{"formula": "aminated monoclinic HfO2(001), with 3.8 bridging NH2 and 3.8 bridging OH per nm²", "case": "surface Hf atom (bonded to 6 O; 1.7 Å below the adsorbate-free surface's top heavy atom) beside reacted Hf(NMe2)4 (turned into C8H25HfN4 (with H from the slab, on N and O)), coverage 0.95 per nm²", "xc": "PBEsol ΔSCF on r2SCAN+rVV10 geometries", "remark": "its lab check passed, but had no case like this; the surface is metastable, as it has a lower form; its calibration, in a metal, may not carry over; other products may be lower; less sure for a transition metal in a compound", "BE(Hf 4f7/2) relative to E_vac of the surface prior to adsorption (single-line experimental calibration) [eV]": 19.99}